Zn-substituted perovskite BaZrO3 (1 Zn on Ba sites per 8 formula units), P1 crystal, free of mechanical stress | r²SCAN+rVV10 (remark: not checked against measurements) | maximum oxygen offset with respect to its site in the ideal structure: 0.63 Å
Pb-substituted perovskite CaTiO3 (1 Pb on Ca sites per 8 formula units), relaxed cell with no stress, space-group Pm | r²SCAN+rVV10 (remark: not checked against measurements) | maximum oxygen offset with respect to its site in the ideal structure: 0.45 Å